{"compound": "orthorhombic Sr2Pd2In", "space_group": "Fdd2", "method": "DFT (r2SCAN)", "R at λ = 450 nm [%]": 46, "R at λ = 550 nm [%]": 56, "R at λ = 633 nm [%]": 61, "R at λ = 650 nm [%]": 62}
{"compound": "orthorhombic Zr4AuN2", "space_group": "Cmcm", "method": "DFT (r2SCAN)", "R at λ = 450 nm [%]": 45, "R at λ = 550 nm [%]": 49, "R at λ = 633 nm [%]": 54, "R at λ = 650 nm [%]": 54}
{"compound": "La2Pt6Si", "space_group": "C2/m", "method": "DFT (r2SCAN)", "R at λ = 450 nm [%]": 50, "R at λ = 550 nm [%]": 55, "R at λ = 633 nm [%]": 59, "R at λ = 650 nm [%]": 59}
{"compound": "tetragonal LaMg2Sn2", "space_group": "I4/mmm", "method": "DFT (r2SCAN)", "R at λ = 450 nm [%]": 51, "R at λ = 550 nm [%]": 49, "R at λ = 633 nm [%]": 53, "R at λ = 650 nm [%]": 54}
{"compound": "cubic VMnRu2", "space_group": "Fm-3m", "method": "DFT (r2SCAN)", "R at λ = 450 nm [%]": 66, "R at λ = 550 nm [%]": 64, "R at λ = 633 nm [%]": 61, "R at λ = 650 nm [%]": 60}
{"compound": "Fe3GaAl", "space_group": "R-3m", "method": "DFT (r2SCAN)", "R at λ = 450 nm [%]": 55, "R at λ = 550 nm [%]": 59, "R at λ = 633 nm [%]": 61, "R at λ = 650 nm [%]": 60}
{"compound": "Ta2Ni9Zn", "space_group": "P4/mmm", "method": "DFT (r2SCAN)", "R at λ = 450 nm [%]": 62, "R at λ = 550 nm [%]": 63, "R at λ = 633 nm [%]": 60, "R at λ = 650 nm [%]": 61}
{"compound": "TiMo2AlC2", "space_group": "P63/mmc", "method": "DFT (r2SCAN)", "R at λ = 450 nm [%]": 47, "R at λ = 550 nm [%]": 44, "R at λ = 633 nm [%]": 48, "R at λ = 650 nm [%]": 48}
{"compound": "YB12", "space_group": "Fm-3m", "method": "DFT (r2SCAN)", "R at λ = 450 nm [%]": 37, "R at λ = 550 nm [%]": 33, "R at λ = 633 nm [%]": 29, "R at λ = 650 nm [%]": 27}
{"compound": "tetragonal TiTaPt2", "space_group": "P4/mmm", "method": "DFT (r2SCAN)", "R at λ = 450 nm [%]": 49, "R at λ = 550 nm [%]": 57, "R at λ = 633 nm [%]": 63, "R at λ = 650 nm [%]": 63}
{"compound": "cubic Ba4SrSb3O12", "space_group": "Im-3m", "method": "DFT (r2SCAN)", "R at λ = 450 nm [%]": 12, "R at λ = 550 nm [%]": 10, "R at λ = 633 nm [%]": 9, "R at λ = 650 nm [%]": 8}
{"compound": "ThCr2Si2-type BaRu2As2", "space_group": "I4/mmm", "method": "DFT (r2SCAN)", "R at λ = 450 nm [%]": 45, "R at λ = 550 nm [%]": 42, "R at λ = 633 nm [%]": 46, "R at λ = 650 nm [%]": 47}
{"compound": "tetragonal Mg3NbPt12", "space_group": "P4/mmm", "method": "DFT (r2SCAN)", "R at λ = 450 nm [%]": 62, "R at λ = 550 nm [%]": 65, "R at λ = 633 nm [%]": 66, "R at λ = 650 nm [%]": 67}
{"compound": "tetragonal Mn3Ir", "space_group": "P4/mmm", "method": "DFT (r2SCAN)", "R at λ = 450 nm [%]": 60, "R at λ = 550 nm [%]": 61, "R at λ = 633 nm [%]": 59, "R at λ = 650 nm [%]": 60}
{"compound": "Cs4KZn3F12", "space_group": "Im-3m", "method": "DFT (r2SCAN)", "R at λ = 450 nm [%]": 10, "R at λ = 550 nm [%]": 5, "R at λ = 633 nm [%]": 5, "R at λ = 650 nm [%]": 5}
{"compound": "trigonal La6Ag2Au", "space_group": "P-3m1", "method": "DFT (r2SCAN)", "R at λ = 450 nm [%]": 57, "R at λ = 550 nm [%]": 66, "R at λ = 633 nm [%]": 67, "R at λ = 650 nm [%]": 67}
{"compound": "monoclinic Au2SnBi", "space_group": "Pm", "method": "DFT (r2SCAN)", "R at λ = 450 nm [%]": 70, "R at λ = 550 nm [%]": 73, "R at λ = 633 nm [%]": 77, "R at λ = 650 nm [%]": 78}
{"compound": "orthorhombic Ni5Pd", "space_group": "Cmmm", "method": "DFT (r2SCAN)", "R at λ = 450 nm [%]": 65, "R at λ = 550 nm [%]": 74, "R at λ = 633 nm [%]": 72, "R at λ = 650 nm [%]": 73}
{"compound": "Mg2Ag5Al5", "space_group": "Pmmm", "method": "DFT (r2SCAN)", "R at λ = 450 nm [%]": 69, "R at λ = 550 nm [%]": 67, "R at λ = 633 nm [%]": 67, "R at λ = 650 nm [%]": 68}
{"compound": "orthorhombic Sr2PtSn3", "space_group": "Fmmm", "method": "DFT (r2SCAN)", "R at λ = 450 nm [%]": 42, "R at λ = 550 nm [%]": 46, "R at λ = 633 nm [%]": 48, "R at λ = 650 nm [%]": 48}
{"compound": "RhPtBi2", "space_group": "P-3m1", "method": "DFT (r2SCAN)", "R at λ = 450 nm [%]": 53, "R at λ = 550 nm [%]": 61, "R at λ = 633 nm [%]": 67, "R at λ = 650 nm [%]": 68}
{"compound": "rhombohedral Ba2Pt6GaB", "space_group": "R-3m", "method": "DFT (r2SCAN)", "R at λ = 450 nm [%]": 50, "R at λ = 550 nm [%]": 52, "R at λ = 633 nm [%]": 54, "R at λ = 650 nm [%]": 55}
{"compound": "cubic TaMn4Al", "space_group": "F-43m", "method": "DFT (r2SCAN)", "R at λ = 450 nm [%]": 58, "R at λ = 550 nm [%]": 60, "R at λ = 633 nm [%]": 62, "R at λ = 650 nm [%]": 63}
{"compound": "orthorhombic VFeNiRu", "space_group": "Pmmm", "method": "DFT (r2SCAN)", "R at λ = 450 nm [%]": 66, "R at λ = 550 nm [%]": 67, "R at λ = 633 nm [%]": 65, "R at λ = 650 nm [%]": 65}
{"compound": "orthorhombic Sr6Ag5Zn", "space_group": "Cmmm", "method": "DFT (r2SCAN)", "R at λ = 450 nm [%]": 50, "R at λ = 550 nm [%]": 39, "R at λ = 633 nm [%]": 40, "R at λ = 650 nm [%]": 42}
{"compound": "tetragonal InGa6Al", "space_group": "P4/mmm", "method": "DFT (r2SCAN)", "R at λ = 450 nm [%]": 92, "R at λ = 550 nm [%]": 93, "R at λ = 633 nm [%]": 92, "R at λ = 650 nm [%]": 92}
{"compound": "monoclinic Y3Ir2Sn4", "space_group": "C2/m", "method": "DFT (r2SCAN)", "R at λ = 450 nm [%]": 47, "R at λ = 550 nm [%]": 49, "R at λ = 633 nm [%]": 49, "R at λ = 650 nm [%]": 49}
{"compound": "Zr4InGeN2", "space_group": "P-6m2", "method": "DFT (r2SCAN)", "R at λ = 450 nm [%]": 53, "R at λ = 550 nm [%]": 53, "R at λ = 633 nm [%]": 54, "R at λ = 650 nm [%]": 54}
{"compound": "BiZrO4", "space_group": "Cmmm", "method": "DFT (r2SCAN)", "R at λ = 450 nm [%]": 21, "R at λ = 550 nm [%]": 18, "R at λ = 633 nm [%]": 14, "R at λ = 650 nm [%]": 14}
{"compound": "CaSc2Zn6", "space_group": "P6/mmm", "method": "DFT (r2SCAN)", "R at λ = 450 nm [%]": 39, "R at λ = 550 nm [%]": 55, "R at λ = 633 nm [%]": 61, "R at λ = 650 nm [%]": 63}
{"compound": "trigonal Nb3V8Sb", "space_group": "P3m1", "method": "DFT (r2SCAN)", "R at λ = 450 nm [%]": 59, "R at λ = 550 nm [%]": 60, "R at λ = 633 nm [%]": 62, "R at λ = 650 nm [%]": 62}
{"compound": "cubic Au7Zn", "space_group": "Fm-3m", "method": "DFT (r2SCAN)", "R at λ = 450 nm [%]": 46, "R at λ = 550 nm [%]": 63, "R at λ = 633 nm [%]": 86, "R at λ = 650 nm [%]": 87}